Simulation summary

Sb_Ni in a-Ni55W45, mean over sites
functional: PBEsol on r2SCAN geometries
remark: not checked against measurements; a learned potential made the glass; only 2 sites gave a value; sites were chosen for an easy hop of the host's atom
binding energy to a neighbouring Ni vacancy (positive if they attract): 0.24 eV
barrier to hop into a neighbouring Ni vacancy: 0.71 eV

B_Ni in a-Ni55W45, mean over sites
functional: PBEsol on r2SCAN geometries
remark: not checked against measurements; a learned potential made the glass; some hops differ from the host atom's; only 2 sites gave a value; sites were chosen for an easy hop of the host's atom
binding energy to a neighbouring Ni vacancy (positive if they attract): 0.16 eV

B_Ni in a-Ni60Nb40, mean over sites
functional: r2SCAN
remark: not checked against measurements; a learned potential made the glass; some hops differ from the host atom's; only 2 sites gave a value; sites were chosen for an easy hop of the host's atom
binding energy to a neighbouring Ni vacancy (positive if they attract): 0.14 eV